At the r2SCAN+U level, trigonal CaMnS<sub>2</sub>O<sub>8</sub> (P-3m1) shows a field gradient Vzz (Ca) of -3.57 ×10²¹ V/m², a field gradient's asymmetry (Ca) of 0.00, a quadrupole coupling size (Ca) of 3.52 MHz, a highest NQR line (Ca) of 0.755 MHz, a field gradient Vzz (Mn) of -1.83 ×10²¹ V/m² and a field gradient's asymmetry (Mn) of 0.00. According to r2SCAN meta-GGA, Li2CeF6 (P-31m) has a field gradient Vzz (F) of 3.57 ×10²¹ V/m² and a field gradient's asymmetry (F) of 0.36. According to r2SCAN+rVV10, orthorhombic SnZrNiS<sub>3</sub> (Cmcm) has a field gradient Vzz (Ni) of -0.89 ×10²¹ V/m², a field gradient's asymmetry (Ni) of 0.26, a quadrupole coupling size (Ni) of 3.49 MHz, a highest NQR line (Ni) of 1.76 MHz, a field gradient Vzz (Zr) of -4.94 ×10²¹ V/m² and a field gradient's asymmetry (Zr) of 0.29. At the r2SCAN meta-GGA level, orthorhombic ZnIrTi<sub>2</sub> (Cmcm) shows a field gradient Vzz (Ti) of 2.68 ×10²¹ V/m², a field gradient's asymmetry (Ti) of 0.84, a quadrupole coupling size (Ti) of 16.0 MHz, a highest NQR line (Ti) of 3.17 MHz, a field gradient Vzz (Zn) of 2.38 ×10²¹ V/m² and a field gradient's asymmetry (Zn) of 0.09.